First-principles data

We ran r²SCAN on orthorhombic YNi<sub>4</sub>Ge<sub>2</sub>(1 0 2) surface [Pnma, orthorhombic] (no spin) and found that its surface energy is 1.25 J/m2.